Computed values

We ran SG4 on SnHfSi2O8 (space group I-4m2) and found that its conduction-band effective mass is 0.42 m0.
We ran PET-MAD-S 1.6 (machine-learned potential) on NbLuS4 (space group P2/c) and found that its heat of formation is -1.52 eV atom⁻¹.
We ran PBEsol on ordered Sc0.8In0.2N (space group Immm) and found that its directional harmonic mean hole mass ⟨1/mh*⟩⁻¹ is 0.465 m0, its Hill shear modulus is 142.3 GPa, its isotropic Young's modulus in the Voigt–Reuss–Hill (VRH) scheme is 346.8 GPa, its Poisson's ratio (Voigt–Reuss–Hill average) is 0.219 and its polycrystalline longitudinal sound velocity is 8.638 km/s.
When ZnSrBaGe (space group R3m) is calculated with r2SCAN+D3(BJ) (remark: doubtful: it includes the strain energy of another functional's geometry), the heat of formation is -0.45 eV atom⁻¹.
When BeCaSi (space group F-43m) is calculated with r2SCAN, the mass density is 2.068 g/cm3, the mean nearest-neighbour (NN) spacing is 2.720 Å, the cell length a is 6.282 Å and the average distance from the Be site to its 4 nearest neighbors is 2.720 Å.
When TiNbWAg (space group Pmmm) is calculated with MACE-MPA-0 (machine-learned potential), the lowest Γ-point phonon frequency excluding acoustic modes (imaginary reported as negative) is 90.84 1/cm.
We ran r2SCAN on Cs2H4AsP (space group Imm2) and found that its average distance from P to its 2 nearest neighbors is 1.432 Å.
We ran LAK on LaAlWO6 (space group P312) (remark: doubtful) and found that its directional harmonic mean hole mass ⟨1/mh*⟩⁻¹ is 1.679 m0.
When BaMgIn3 (space group I4mm) is calculated with PBEsol, the incompressibility is 38 GPa.
We ran PBEsol on Al6InSb3As4 (space group C2/m) and found that its incompressibility is 74 GPa.
When SnAu7 (space group Fm-3m) (on the lattice of Pt7Sn) is calculated with LAK, the DOS near EF (about ±0.2 eV) is 0.262 states/eV per atom.
When Zn2MgAs2 (space group P-3m1) is calculated with HSE06, the elastic stiffness c13 is 30.10 GPa, the elastic stiffness c33 is 124.1 GPa, the elastic stiffness c44 is 24.41 GPa, the Poisson's ratio (Voigt–Reuss–Hill average) is 0.280, the polycrystalline longitudinal sound velocity is 4.644 km/s and the transverse wave speed cT in a polycrystalline solid is 2.567 km/s.
When AlSe (aluminum monoselenide) (space group P63/mmc) is calculated with rev-vdW-DF2, the heat of formation is -0.38 eV atom⁻¹.
When Sc2InAl2N5 (space group R-3m) (at 12 GPa) is calculated with HSE06, the computed Eg^dir is 2.842 eV.
When ordered In0.25Al0.75As0.25Sb0.75 (space group R3m) is calculated with evGW@r2SCAN, the computed bandgap energy is 0.69 eV.
We ran r2SCAN on MgRaPH (space group P3m1) and found that its computed bandgap energy is 2.37 eV.
We ran r2SCAN on ordered Mg0.25Hg0.75Se (space group I-42m) and found that its heat of formation is -0.55 eV atom⁻¹.
We ran r2SCAN on InAl4As4Sb (space group Imm2) and found that its directional harmonic mean hole mass ⟨1/mh*⟩⁻¹ is 0.241 m0, its Hill shear modulus is 38.40 GPa, its isotropic Young's modulus in the Voigt–Reuss–Hill (VRH) scheme is 96.95 GPa, its Poisson's ratio (Voigt–Reuss–Hill average) is 0.262 and its calculated Vickers hardness (empirical relation) is 5.799 GPa.
We ran r2SCAN+rVV10 on ordered Sc0.25Ga0.25Al0.5N (space group Pmm2) and found that its conduction-band effective mass is 0.53 m0.
We ran HSE06 on alpha-magnesium sesquicarbide and found that its computed bandgap energy is 2.46 eV.
We ran B3PW91 on CdBeSe2 (space group P-4m2) (+0.5% biaxial strain in the (001) plane) and found that its computed bandgap energy is 2.82 eV.
When LiAgGa2Te4 (space group I-4) (+3.6% uniaxial strain along [110], other dimensions held) is calculated with r2SCAN, the computed Eg^dir is 1.343 eV.
When TiVGe (space group P4/nmm) is calculated with mBEEF, the DOS near EF (about ±0.2 eV) is 0.516 states/eV per atom.
We ran PET-OMAD-S (machine-learned potential) on LaAuGa6 (space group P4/mmm) (at 15 GPa) (remark: without LO-TO splitting) and found that its maximum zone-center phonon frequency (no LO-TO splitting) is 315 1/cm.